Simulation summary

transition-state theory on optB88-vdW//r2SCAN+rVV10 predicts that the reaction Mo(PhEt)2 → Mo(PhEt)* + PhEt (Mo(PhEt)2 = bis(ethylbenzene)molybdenum) on α-cristobalite SiO2(101) slab with 4.9 Si-H terminations per nm² of surface (surface cell area 1.63 nm², p = 10 Pa) (remark: r2SCAN+rVV10 missed its lab check on sticking probabilities; a lower path may exist; from a constrained structure, not a true saddle; with estimated vibrations) has a log10 of net reaction events per site per second at 150 °C, disregarding competing reactions of -20.9, a log10 of net reaction events per site per second at 250 °C, disregarding competing reactions of -17.0, a log10 of net reaction events per site per second at 350 °C, disregarding competing reactions of -14.3 and a log10 of net reaction events per site per second at 450 °C, disregarding competing reactions of -12.3.